Calculated properties

formula & space group & theory & result \\
\hline
C₄H₈Cl₂CoO₂ & No. 15 & r2SCAN+rVV10 & elastic stiffness constant C44 11.9 GPa; elastic stiffness constant C55 11.9 GPa; elastic stiffness constant C66 12.8 GPa; elastic stiffness constant C15 -0.5 GPa; elastic stiffness constant C25 1.2 GPa; elastic stiffness constant C35 -2.9 GPa \\
SrGeO₃ & No. 14 & DFT (r2SCAN) & elastic stiffness constant C44 29.5 GPa; elastic stiffness constant C55 14.3 GPa; elastic stiffness constant C66 41.3 GPa; elastic stiffness constant C15 12.8 GPa; elastic stiffness constant C25 10.1 GPa; elastic stiffness constant C35 15.9 GPa \\
LaGeSb & No. 63 & r2SCAN+rVV10 & elastic stiffness constant C44 45.2 GPa; elastic stiffness constant C55 62.8 GPa; elastic stiffness constant C66 39.6 GPa \\
Bi17W3O34 & P1 & r2SCAN+U & elastic stiffness constant C45 1.5 GPa; elastic stiffness constant C46 -1.6 GPa; elastic stiffness constant C56 2.3 GPa \\
Mg4Zn3Ga4 & P2/m & DFT (r2SCAN) & elastic stiffness constant C46 -0.2 GPa \\
C6H12Ga4O18P6 & P-1 & r2SCAN+rVV10 & elastic stiffness constant C11 60.8 GPa; elastic stiffness constant C12 15.3 GPa; elastic stiffness constant C13 23.7 GPa; elastic stiffness constant C22 88.2 GPa; elastic stiffness constant C23 31.4 GPa; elastic stiffness constant C33 113 GPa \\
yttrium palladium sulfide Y₆PdS₄ & No. 63 & DFT (r2SCAN) & elastic stiffness constant C11 145 GPa; elastic stiffness constant C12 70.1 GPa; elastic stiffness constant C13 45.0 GPa; elastic stiffness constant C22 134 GPa; elastic stiffness constant C23 55.3 GPa; elastic stiffness constant C33 149 GPa \\
barium lanthanum gold selenide BaLaAuSe₃ & No. 11 & r2SCAN+rVV10 & elastic stiffness constant C44 19.9 GPa; elastic stiffness constant C55 16.4 GPa; elastic stiffness constant C66 34.9 GPa; elastic stiffness constant C15 -2.6 GPa; elastic stiffness constant C25 -0.5 GPa; elastic stiffness constant C35 -2.0 GPa \\
Sc-Co-Pt compound Sc₄CoPt₂ & No. 166 & DFT (r2SCAN) & elastic stiffness constant C11 173 GPa; elastic stiffness constant C12 78.6 GPa; elastic stiffness constant C13 84.0 GPa; elastic stiffness constant C33 157 GPa; elastic stiffness constant C44 59.0 GPa; elastic stiffness constant C14 13.6 GPa \\
aluminum titanium chloride Al₂TiCl₈ & No. 15 & r2SCAN+U+rVV10 & elastic stiffness constant C44 7.4 GPa; elastic stiffness constant C55 10.3 GPa; elastic stiffness constant C66 6.6 GPa; elastic stiffness constant C15 -7.0 GPa; elastic stiffness constant C25 -0.8 GPa; elastic stiffness constant C35 -3.7 GPa \\
Ga₂Cu₂Ir₂TiHf & No. 115 & DFT (r2SCAN) & elastic stiffness constant C11 264 GPa; elastic stiffness constant C12 122 GPa; elastic stiffness constant C13 184 GPa; elastic stiffness constant C33 204 GPa; elastic stiffness constant C44 68.2 GPa; elastic stiffness constant C66 19.5 GPa \\
zirconium molybdenum oxide ZrMoO₄ & No. 12 & r2SCAN+U & elastic stiffness constant C46 9.9 GPa \\
LaAuGa2Al & Imm2 & DFT (r2SCAN) & elastic stiffness constant C44 60.3 GPa; elastic stiffness constant C55 54.6 GPa; elastic stiffness constant C66 51.1 GPa \\
Sr2Ir4Sn3Sb & P-4m2 & DFT (r2SCAN) & elastic stiffness constant C11 162 GPa; elastic stiffness constant C12 85.0 GPa; elastic stiffness constant C13 97.8 GPa; elastic stiffness constant C33 169 GPa; elastic stiffness constant C44 37.0 GPa; elastic stiffness constant C66 38.6 GPa \\
lanthanum yttrium oxide LaY₇O₁₂ & No. 15 & DFT (r2SCAN) & elastic stiffness constant C11 236 GPa; elastic stiffness constant C12 111 GPa; elastic stiffness constant C13 91.4 GPa; elastic stiffness constant C22 213 GPa; elastic stiffness constant C23 112 GPa; elastic stiffness constant C33 231 GPa \\
rubidium potassium iridium oxide Rb₂K₂IrO₄ & No. 12 & DFT (r2SCAN) & elastic stiffness constant C11 53.5 GPa; elastic stiffness constant C12 21.8 GPa; elastic stiffness constant C13 20.1 GPa; elastic stiffness constant C22 88.0 GPa; elastic stiffness constant C23 11.9 GPa; elastic stiffness constant C33 55.7 GPa \\
calcium aluminum silicide Ca₃Al₂Si₄ & No. 12 & DFT (r2SCAN) & elastic stiffness constant C46 -1.2 GPa \\
MnInGaO4 & Imma & r2SCAN+U & elastic stiffness constant C44 84.7 GPa; elastic stiffness constant C55 73.6 GPa; elastic stiffness constant C66 60.2 GPa \\
lanthanum tin carbide La₉Sn₃C₂ & No. 164 & DFT (r2SCAN) & elastic stiffness constant C11 86.7 GPa; elastic stiffness constant C12 29.5 GPa; elastic stiffness constant C13 27.3 GPa; elastic stiffness constant C33 92.0 GPa; elastic stiffness constant C44 28.6 GPa; elastic stiffness constant C14 -2.1 GPa \\
Zr3PdPt2InAl2 & Amm2 & DFT (r2SCAN) & elastic stiffness constant C44 74.7 GPa; elastic stiffness constant C55 87.8 GPa; elastic stiffness constant C66 90.6 GPa \\
lanthanum cobalt germanide La₂CoGe₂ & No. 12 & DFT (r2SCAN) & elastic stiffness constant C46 -4.9 GPa \\
Sc-Mg-Ag compound Sc₃Mg₁₂Ag & No. 123 & DFT (r2SCAN) & elastic stiffness constant C11 60.8 GPa; elastic stiffness constant C12 38.4 GPa; elastic stiffness constant C13 41.1 GPa; elastic stiffness constant C33 55.3 GPa; elastic stiffness constant C44 46.2 GPa; elastic stiffness constant C66 38.3 GPa \\
Y5RhSe4 & I4/mmm & DFT (r2SCAN) & elastic stiffness constant C11 131 GPa; elastic stiffness constant C12 78.0 GPa; elastic stiffness constant C13 40.2 GPa; elastic stiffness constant C33 144 GPa; elastic stiffness constant C44 34.4 GPa; elastic stiffness constant C66 81.9 GPa \\
lithium iridium fluoride LiIrF₆ & No. 148 & DFT (r2SCAN) & elastic stiffness constant C15 1.6 GPa \\
Hf3CuC & Cmcm & DFT (r2SCAN) & elastic stiffness constant C44 73.4 GPa; elastic stiffness constant C55 98.3 GPa; elastic stiffness constant C66 82.7 GPa \\
Mn-Ru-Ir compound MnRuIr₄ & No. 47 & DFT (r2SCAN) & elastic stiffness constant C11 626 GPa; elastic stiffness constant C12 199 GPa; elastic stiffness constant C13 118 GPa; elastic stiffness constant C22 505 GPa; elastic stiffness constant C23 214 GPa; elastic stiffness constant C33 573 GPa \\
double perovskite OsZnBa₂O₆ & - & DFT (r2SCAN) & elastic stiffness constant C11 194 GPa; elastic stiffness constant C12 119 GPa; elastic stiffness constant C44 85.4 GPa \\
C₆H₆ClO₂PSn & No. 2 & r2SCAN+rVV10 & elastic stiffness constant C11 48.0 GPa; elastic stiffness constant C12 8.8 GPa; elastic stiffness constant C13 8.6 GPa; elastic stiffness constant C22 19.7 GPa; elastic stiffness constant C23 12.2 GPa; elastic stiffness constant C33 20.9 GPa \\
LaAg2Si2 & I4/mmm & DFT (r2SCAN) & elastic stiffness constant C11 166 GPa; elastic stiffness constant C12 52.5 GPa; elastic stiffness constant C13 69.3 GPa; elastic stiffness constant C33 162 GPa; elastic stiffness constant C44 75.1 GPa; elastic stiffness constant C66 50.5 GPa \\
Ca2AuAs & Amm2 & r2SCAN+rVV10 & elastic stiffness constant C11 96.2 GPa; elastic stiffness constant C12 41.6 GPa; elastic stiffness constant C13 41.5 GPa; elastic stiffness constant C22 96.2 GPa; elastic stiffness constant C23 25.8 GPa; elastic stiffness constant C33 107 GPa \\
titanium antimonide Ti₅Sb & No. 65 & DFT (r2SCAN) & elastic stiffness constant C11 137 GPa; elastic stiffness constant C12 74.9 GPa; elastic stiffness constant C13 112 GPa; elastic stiffness constant C22 185 GPa; elastic stiffness constant C23 73.9 GPa; elastic stiffness constant C33 148 GPa \\
Y2Cu2GeSi & P-6m2 & DFT (r2SCAN) & elastic stiffness constant C11 215 GPa; elastic stiffness constant C12 57.6 GPa; elastic stiffness constant C13 65.7 GPa; elastic stiffness constant C33 115 GPa; elastic stiffness constant C44 60.3 GPa \\